DFT results

| compound | space group | theory | volume [Å³ per atom] |
|---|---|---|---|
| Hf3SiC | Pm-3m, No. 221 | DFT (PBEsol) | 16.8 |
| CaRu2Ge2 | I4/mmm, No. 139 | DFT-LDA | 17.2 |